## amorphous phase of In-Ga-Zn-O with 3:2:1 cation stoichiometry, O atom (of those within 4 Å) whose 1s level changes most at an O vacancy holding one H (charge +1)
r2SCAN ΔSCF results
remark: not checked against measurements; a learned potential made the glass; without the cell's charged background, about 0.2 eV higher per unit of positive charge; some sites include a lasting rearrangement of the glass
core-level O 1s binding-energy shift (relative to its element's mean in the defect-free film, mean over the 3 sites where it's bonded to 1 In and 2 Ga): -0.26 eV
core-level O 1s binding-energy shift (relative to its element's mean in the defect-free film, mean over the 3 sites where it's bonded to 1 In, 2 Ga and 1 Zn): 0.94 eV

## monoclinic-phase HfO₂(001) capacitor with TaN(001) electrodes, O atom (bonded to 2 Hf at 2.00 to 2.20 Å and 1 Ta at 2.02 Å; 3.7 Å from the defect's centre; 1.8 Å into the monoclinic HfO2(001) from the electrode's outer plane) at Al on Hf's site (3.2 Å into the monoclinic HfO2(001) from the electrode's outer plane) in a stack
r2SCAN ΔSCF results
remark: atoms' shifts narrowly missed their lab check; one small model of the interface; the stack has a lower, rebuilt form; includes a wider rearrangement of the stack; atoms move off their sites; the shift's zero is unsure by a few tenths of an eV
core-level O 1s binding-energy shift (relative to the mean line 3 to 5.5 Å from the metal in the monoclinic HfO2(001) without the defect): -0.67 eV

## a-InGaO (In:Ga = 1:5), O atom (of a hydroxyl; neighbours Ga at 1.99 Å (which has 5 O), Ga at 2.18 Å (6 O), In at 2.25 Å (6 O); H at 0.967 Å; 0.97 Å from the defect) at interstitial H (charge -1; as a hydroxyl; nearest metals Ga at 2.4 Å, Ga at 2.7 Å, In at 2.7 Å, Ga at 2.8 Å and In at 3.2 Å)
HSE06 ΔSCF on r2SCAN geometries results
remark: a learned potential made the glass; it may ionize in a larger cell; metals trap two of the electrons, and in HSE06 such forms are almost never as stable as charge +1; without the cell's charged background, about 0.2 eV higher per unit of positive charge
core-level O 1s binding-energy shift (relative to its element's mean in the defect-free film): 1.59 eV

## all-amorphous Al₂O₃-on-In₃GaZn₂O₈ stack, O atom (bonded to 1 Zn at 1.98 Å and 3 In at 2.11 to 2.34 Å; 4.7 Å from the defect's centre; 2.4 Å into the amorphous In3GaZn2O8 from the interface) at an O vacancy (charge 0; 5.2 Å into the amorphous In3GaZn2O8 from the interface) in a stack
HSE06 ΔSCF results
remark: atoms' shifts narrowly missed their lab check; one small model of the interface
core-level O 1s binding-energy shift (relative to the mean line inside the amorphous In3GaZn2O8 without the defect): 0.12 eV